Calculated properties

| Compound | Symmetry | System | measured | Functional | Result |
|---|---|---|---|---|---|
| Ti3Al | P63/mmc | Zn substituting for Al, 1 in 6 | - | DFT (PBEsol) | a-axis lattice constant 5.672 angstrom; lattice parameter c 4.609 angstrom; average distance from the impurity site to the 12 nearest atoms 2.825 angstrom; volume change per atom -0.473 % |
| chromium(III) telluride | #148 | - | - | PET-OMat-S (machine-learned potential) | E_f -0.2 eV per atom |
| AlBN2(010) | #8 | 5.4 Å film | - | HSE06@PBE | calculated minimum direct energy gap 3.447 eV |
| zinc-blende AlAs | F-43m | (110) surface, 14.2 Å film | AlAs (zincblende, F-43m): electron affinity 3.5 eV (298 K) | DFT (PBEsol) | CBM depth below vacuum 4.6 eV |
| In2GaAlAs3P | #8 | - | - | DFT (PBEsol) | Hill shear modulus 34.62 GPa; aggregate Young's modulus Y (VRH) 88.31 GPa; E_mix (ref. In2GaAlAs4 and In2GaAlP4, both Cm) 5.078 meV per atom; Poisson's ratio (Hill) 0.275; empirically estimated Vickers hardness 5.227 GPa; vL (polycrystal) 4.771 km/s |
| FeSi-type cobalt monosilicide(001) | - | 8.9 Å film | - | DFT (PBE) | surface energy 1.9 J m-2 |
| indium monosulfide | - | P_S in a sheet, 5.56% P | - | DFT (PBEsol) | total spin moment ms of the cell 1 μ_B; maximum local spin moment 0.179 μ_B |
| boron nitride | - | Ge_N in a sheet, 1 in 16 | - | DFT (PBEsol) | CBM depth below vacuum 4.7 eV |